Computed values

When the Σ43 (761)[-111] symmetric tilt grain boundary in fcc Rh is calculated with PBEsol (remark: not checked against measurements; a lower structure may exist; may depend on the cell's size), the work of separation into two free surfaces is 4.42 J m⁻².
When gaseous PO2Br (name: bromodioxophosphorus) is calculated with ωB97M-V//ωB97X-D3(BJ), the Br 4p AO contribution to the ionized MO (vertical ionization) is 60 %, the O 2p AO contribution to the ionized MO (vertical ionization) is 40 % and the r.m.s. radius of the orbital that loses an electron on vertical ionisation is 1.9 angstrom.
When a surface Ru atom (bonded to H, O and 9 Ru, and to Ge of the adsorbate; 1.0 Å below the adsorbate-free surface's top heavy atom) beside reacted GeH4 (split into GeH3 (on Ru) and H (on Ru)) on O-precovered Ru(0001) (0.25 ML, hcp sites, 2×2) (θ = 0.99 nm⁻²) is calculated with r²SCAN ΔSCF on r²SCAN+rVV10 geometries (remark: its lab check passed, but had no case like this; other products may be lower), the Ru 3d5/2 core-level binding energy relative to EF (calibrated against one experimental peak) is 280.01 eV, the EB(Ru 3d5/2) − EB(substrate Ru 3d5/2) is 0.02 eV, the initial-state contribution to the Ru 3d5/2 core-level shift relative to the substrate peak is 0.02 eV and the ΔBE_final(Ru 3d5/2) vs. substrate peak is 0.00 eV.
We ran r²SCAN on the Ia-3 phase of In₂O₃ with fluorine incorporated at 2.08% of its oxygen sites (9.5×10²⁰ dopants per cm³) (periodic charge-neutral doping, pristine r2SCAN lattice constants, SOC not included) (remark: not checked against measurements) and found that its EF − EC (rigid-band approximation, undoped host at the same electron concentration) is 1.207 eV and its rigid-band density of states at the Fermi level of the undoped host at the same electron concentration is 1.6e+21 per eV per cm³.
We ran r²SCAN + T-matrix on Re on Si's site in diamond cubic Si (Fd-3m) (charge -1) (remark: not checked against measurements) and found that its frequency of resonant phonon scattering is 2.4 THz.
We ran HSE06 on a Si vacancy with added H near the interface of SiO2 on Si(001) (model 3) (3.4 Å into the Si from interface 1) (remark: one site in one model; this method missed its lab check) and found that its one third of the trace of the 29Si hyperfine tensor A, atom with the most spin, charge state -2 is -729.4 MHz.
When the gas-phase abstraction AlH(CH3)2 + NH2 → Al(CH3)2 + NH3 is calculated with transition-state theory with Eckart tunneling on PW6B95-D3(BJ)//ωB97X-D3(BJ) (remark: in ωB97M-V at 300 °C it's limited by collisions, so only an upper bound; overstated, as the saddle lies below the reactants), the log10 of the bimolecular rate constant in cm³/(molecule·s) at 100 °C (high-pressure limit) is -9.2, the log10 of the bimolecular rate constant in cm³/(molecule·s) at 200 °C (high-pressure limit) is -9.2, the log10 of the bimolecular rate constant in cm³/(molecule·s) at 300 °C (high-pressure limit) is -9.1 and the log10 of the bimolecular rate constant in cm³/(molecule·s) at 400 °C (high-pressure limit) is -9.1.
We ran HSE06 on r²SCAN geometries on an O atom (bonded to 1 Ga and 2 Zn; 2.66 Å from the defect) at an O vacancy holding two H (charge 0; as two H on metals; the missing O was bonded to 1 In and 3 Zn; nearest metals Zn at 1.9 Å, In at 2.0 Å, Zn at 2.1 Å, Zn at 2.9 Å and Zn at 3.1 Å) in a-InGaZnO₄ (low density, 4.75 g/cc) (remark: such values missed their lab check; a learned potential made the glass) and found that its C_Q(¹⁷O) is 5.36 MHz.